gaseous Ni(allyl)(hfac), name: (allyl)(hexafluoroacetylacetonato)nickel; r2SCAN-D4//ωB97X-D3(BJ) (remark: not checked against measurements); vertical electron affinity 0.94 eV; adiabatic electron affinity 1.47 eV; anion vertical detachment energy 1.61 eV
gaseous Rh(NH2)2, name: diamidorhodium; r2SCAN-D4//ωB97X-D3(BJ) (remark: not checked against measurements; this method's vertical and adiabatic electronic energies are in an impossible order, so at least one is poor); vertical electron affinity 1.07 eV
gaseous Ni(N2), name: (dinitrogen)nickel; CCSD(T)//ωB97X-D3(BJ) (remark: not checked against measurements; this method's vertical and adiabatic electronic energies are in an impossible order, so at least one is poor); vertical electron affinity 0.42 eV
gaseous CrO2Cl2, name: dichlorodioxochromium; B2GP-PLYP-D3(BJ)//ωB97X-D3(BJ) (remark: not checked against measurements; the double hybrid and the other functionals disagree; spin-contaminated; this method's vertical and adiabatic electronic energies are in an impossible order, so at least one is poor); vertical electron affinity 1.69 eV; adiabatic electron affinity 1.48 eV